Calculated properties

Task: estimate the SevenNet-0 (machine-learned potential) result for Hf4C3N [Pm-3m, cubic].
Answer: cell volume per atom 12 Å³/atom

Q: What does GGA-PBE give for Pb2CuCdO4 [P4/mmm, tetragonal] (pressurized to 6 GPa)?
A: The lattice parameter a is 3.796 Å, the lattice parameter c is 8.820 Å, the crystallographic density D_x is 8.549 g/cc, the average nearest-neighbor distance ⟨d_NN⟩ is 2.096 Å and the (V − V_0)/V_0 is -7.638 %.

Q: What does GGA-PBE give for Pb2ZrSnO6 [R3m, rhombohedral]?
A: The crystallographic density D_x is 8.146 g/cc, the average nearest-neighbor distance ⟨d_NN⟩ is 2.139 Å, the lattice parameter a is 5.888 Å, the lattice parameter c is 14.67 Å and the shortest Pb–X distance (X any atom) is 2.465 Å.

Task: estimate the GGA-PBEsol result for V2HfSi [Fm-3m, cubic] (remark: doubtful).
Answer: cell volume per atom 14 Å³/atom